DFT results

| crystal | symmetry | functional | result | measured |
|---|---|---|---|---|
| LaAlCO | P4/nmm | r2SCAN+D4 | density 4.58 g/cm³ | - |
| Mn₂IrBe₃ | P6₃/mmc | r2SCAN | density 8.12 g/cm³; cohesive energy 4.54 eV/atom; states at Fermi level 0.335 per eV per atom | - |
| K₃FeO₃ | C2/m | PBE | density 2.85 g/cm³; energy above competing phases 10 meV/atom; cohesive energy 3.80 eV/atom | - |
| beta-cristobalite SiO₂ | Fd3̄m | PBE | density 1.92 g/cm³; cohesive energy 6.37 eV/atom | density = 2.21 g/cm³ (β-cristobalite (high cristobalite), high-temperature phase, temperature not clearly stated); SiO2 (α): cohesive energy = 1851 kJ/mol (0 K, from formation enthalpies) |
| Li₂EuSn | Fm3̄m | r2SCAN+rVV10 | density 5.52 g/cm³; cohesive energy 2.85 eV/atom; states at Fermi level 0.196 per eV per atom | - |
| L12 ScGa₃ | Pm3̄m | r2SCAN | density 6.25 g/cm³; energy above competing phases -45 meV/atom; cohesive energy 3.65 eV/atom; states at Fermi level 0.43 per eV per atom | - |
| K2HfO3 | P63/mcm | r2SCAN | density 5.25 g/cm³; cohesive energy 5.39 eV/atom | - |
| Sr₃NiH₂O₃ | P4/mmm | r2SCAN | density 5.20 g/cm³; energy above competing phases 20 meV/atom; cohesive energy 4.57 eV/atom | - |
| KOH·2H2O | Pmm2 | r2SCAN+rVV10 | density 2.01 g/cm³; energy above competing phases 38 meV/atom; cohesive energy 3.57 eV/atom | - |
| HgF₂ | Fm3̄m | PBE | density 8.81 g/cm³; energy above competing phases 13 meV/atom; cohesive energy 2.22 eV/atom | cohesive energy = 2.25 eV per atom (heats of formation) |
| Li2BaGeS4 | I-42m | r2SCAN | density 3.23 g/cm³; energy above competing phases -23 meV/atom; cohesive energy 4.07 eV/atom | density = 3.303 g/cm³ (tetragonal, calculated from X-ray cell) |
| LaMgCu₂ | R3̄m | r2SCAN | density 5.77 g/cm³; energy above competing phases 24 meV/atom; cohesive energy 3.51 eV/atom; states at Fermi level 0.70 per eV per atom | - |
| NaMgMn₂Te₄ | I4̄ | PBE | density 4.06 g/cm³; energy above competing phases 120 meV/atom; cohesive energy 2.89 eV/atom; states at Fermi level 0.56 per eV per atom | - |
| Li2MnOSe | P4/mmm | r2SCAN+rVV10 | density 4.05 g/cm³; energy above competing phases 51 meV/atom; cohesive energy 4.02 eV/atom | - |
| B₉P₁₁ | Pm | r2SCAN+rVV10 | density 2.76 g/cm³; energy above competing phases 112 meV/atom; cohesive energy 5.12 eV/atom | - |
| Ba₄P₂O | Cmce | r2SCAN | density 4.66 g/cm³; energy above competing phases -15 meV/atom; cohesive energy 4.23 eV/atom | - |